Computed values

| Formula | Symmetry | Case | Method | Remark | Result |
|---|---|---|---|---|---|
| β-Si3N4 | P63/m | Al on Si's site, in its lowest form at each charge | hybrid DFT (HSE06) | the supercell may bias an open shell's anisotropy; not checked against measurements | slope of the formation energy with tensile biaxial strain in the (001) plane (charge 0) -173 meV/%; slope of the formation energy with tensile strain under uniaxial stress along [100] (charge 0, minimum over orientations) -66 meV/%; slope of the formation energy with tensile strain under uniaxial stress along [100] (charge 0, maximum over orientations) -28 meV/% |
| ferroelectric orthorhombic hafnia | - | Mg-Si pair (Mg_Hf–Si_Hf), in its lowest form at each charge | DFT (r2SCAN) | the supercell may bias an open shell's anisotropy; not checked against measurements | slope of the formation energy with tensile biaxial strain in the (001) plane (charge -3, Fermi level at the valence band top) -122 meV/%; slope of the formation energy with tensile strain under uniaxial stress along [100] (charge -3, Fermi level at the valence band top) 17 meV/% |
| ordered Hf0.5Zr0.5O2 | Pc, #7 | Rh at the Hf position (Rh_Hf), an ordered alloy, in its lowest form at each charge | DD-r2SCAN | the supercell may bias an open shell's anisotropy; not checked against measurements | slope of the formation energy with tensile biaxial strain in the (001) plane (charge +1, Fermi level at the valence band top) -11 meV/%; slope of the formation energy with tensile strain under uniaxial stress along [100] (charge +1, Fermi level at the valence band top) -78 meV/% |
| α-quartz silicon dioxide | - | Ir at the Si position (Ir_Si), in its lowest form at each charge | DFT (r2SCAN) | the supercell may bias an open shell's anisotropy; not checked against measurements | slope of the formation energy with tensile biaxial strain in the (001) plane (charge -1, Fermi level at the valence band top) 2 meV/%; slope of the formation energy with tensile strain under uniaxial stress along [100] (charge -1, Fermi level at the valence band top, minimum over orientations) -51 meV/%; slope of the formation energy with tensile strain under uniaxial stress along [100] (charge -1, Fermi level at the valence band top, maximum over orientations) 29 meV/% |
| monoclinic ZrO2 | P21/c | Nb on Zr's site, in its lowest form at each charge | hybrid DFT (HSE06) | the supercell may bias an open shell's anisotropy; not checked against measurements | slope of the formation energy with tensile biaxial strain in the (001) plane (charge -1, Fermi level at the valence band top) -55 meV/%; slope of the formation energy with tensile strain under uniaxial stress along [100] (charge -1, Fermi level at the valence band top) -47 meV/% |
| B1 magnesia | - | Li-vacancy pair (Li_Mg–V_O), in its lowest form at each charge | DD-r2SCAN | the supercell may bias an open shell's anisotropy; not checked against measurements | slope of the formation energy with tensile biaxial strain in the (001) plane (charge 0, minimum over orientations) -26 meV/%; slope of the formation energy with tensile biaxial strain in the (001) plane (charge 0, maximum over orientations) -7 meV/%; slope of the formation energy with tensile strain under uniaxial stress along [110] (charge 0, minimum over orientations) -12 meV/%; slope of the formation energy with tensile strain under uniaxial stress along [110] (charge 0, maximum over orientations) -3 meV/% |
| β-gallium(III) oxide | - | Mo at the Ga position (Mo_Ga), in its lowest form at each charge | hybrid DFT (HSE06) | the supercell may bias an open shell's anisotropy; not checked against measurements | slope of the formation energy with tensile biaxial strain in the (001) plane (charge +2, Fermi level at the valence band top) -60 meV/%; slope of the formation energy with tensile strain under uniaxial stress along [100] (charge +2, Fermi level at the valence band top) 20 meV/% |
| sapphire (aluminum oxide) | - | vacancy-vacancy pair (V_Al–V_O), in its lowest form at each charge | hybrid DFT (HSE06) | the supercell may bias an open shell's anisotropy; not checked against measurements | slope of the formation energy with tensile biaxial strain in the (001) plane (charge 0) -78 meV/%; slope of the formation energy with tensile strain under uniaxial stress along [100] (charge 0, minimum over orientations) -76 meV/%; slope of the formation energy with tensile strain under uniaxial stress along [100] (charge 0, maximum over orientations) 17 meV/% |